Calculated properties

When intermetallic LaRh2Sn2 [P4/nmm, tetragonal] is calculated with r²SCAN, the shear modulus is 32.5 GPa, the Young's modulus is 89.4 GPa, the Poisson's ratio (μ) is 0.38, the ρ is 8.86 g/cm³, the bulk modulus under hydrostatic loading is 119 GPa and the universal anisotropy index A^U is 0.16.
When intermetallic Ca5Pt4Au [P4/mmm, tetragonal] is calculated with r²SCAN, the shear modulus is 32.4 GPa, the Young's modulus is 84.6 GPa, the Poisson's ratio (μ) is 0.31, the ρ is 9.15 g/cm³, the bulk modulus under hydrostatic loading is 72.4 GPa and the universal anisotropy index A^U is 0.06.
We ran r²SCAN+rVV10 on InS (indium monosulfide) [C2/m, monoclinic] and found that its shear modulus is 20.4 GPa, its Young's modulus is 51.4 GPa, its Poisson's ratio (μ) is 0.26, its ρ is 5.20 g/cm³, its bulk modulus under hydrostatic loading is 21.9 GPa and its universal anisotropy index A^U is 5.1. Experimentally, InS (Pnnm) has a density of 5.18 g/cm³.
When Hf4CoNiP2 [Pm] is calculated with r²SCAN, the shear modulus is 101 GPa, the Young's modulus is 253 GPa, the Poisson's ratio (μ) is 0.25, the ρ is 11.5 g/cm³, the bulk modulus under hydrostatic loading is 169 GPa and the universal anisotropy index A^U is 0.29.
When intermetallic Hf2RhAu3 [P4mm, tetragonal] is calculated with r²SCAN, the shear modulus is 45.8 GPa, the Young's modulus is 127 GPa, the Poisson's ratio (μ) is 0.38, the ρ is 16.4 g/cm³, the bulk modulus under hydrostatic loading is 179 GPa and the universal anisotropy index A^U is 9.8.
We ran r²SCAN on the palladium gallium arsenide Pd8GaAs2 [Immm, orthorhombic] and found that its shear modulus is 41.7 GPa, its Young's modulus is 115 GPa, its Poisson's ratio (μ) is 0.38, its ρ is 10.6 g/cm³, its bulk modulus under hydrostatic loading is 154 GPa and its universal anisotropy index A^U is 1.3.
When intermetallic MgRh4Ga3 [R-3m, rhombohedral] is calculated with r²SCAN, the shear modulus is 94.4 GPa, the Young's modulus is 243 GPa, the Poisson's ratio (μ) is 0.29, the ρ is 9.79 g/cm³, the bulk modulus under hydrostatic loading is 192 GPa and the universal anisotropy index A^U is 0.01.
When intermetallic Ta14NbAl [Cmmm, orthorhombic] is calculated with r²SCAN, the shear modulus is 58.4 GPa, the Young's modulus is 159 GPa, the Poisson's ratio (μ) is 0.36, the ρ is 15.4 g/cm³, the bulk modulus under hydrostatic loading is 195 GPa and the universal anisotropy index A^U is 0.28.
When intermetallic Zr2Pd3Au2 [C2/m, monoclinic] is calculated with r²SCAN, the shear modulus is 62.0 GPa, the Young's modulus is 166 GPa, the Poisson's ratio (μ) is 0.34, the ρ is 12.4 g/cm³, the bulk modulus under hydrostatic loading is 171 GPa and the universal anisotropy index A^U is 0.83.
When intermetallic Sc5Cu4Au [P4/mmm, tetragonal] is calculated with r²SCAN, the shear modulus is 44.6 GPa, the Young's modulus is 116 GPa, the Poisson's ratio (μ) is 0.31, the ρ is 6.43 g/cm³, the bulk modulus under hydrostatic loading is 99.6 GPa and the universal anisotropy index A^U is 0.23.
We ran r²SCAN on intermetallic Mg3IrZn8 [R3m, rhombohedral] and found that its shear modulus is 60.2 GPa, its Young's modulus is 150 GPa, its Poisson's ratio (μ) is 0.25, its ρ is 7.30 g/cm³, its bulk modulus under hydrostatic loading is 98.9 GPa and its universal anisotropy index A^U is 0.07.
We ran r²SCAN+rVV10 on the copper scandium telluride CuScTe2 [P2/m, monoclinic] and found that its shear modulus is 27.1 GPa, its Young's modulus is 69.5 GPa, its Poisson's ratio (μ) is 0.28, its ρ is 5.98 g/cm³, its bulk modulus under hydrostatic loading is 52.4 GPa and its universal anisotropy index A^U is 0.44.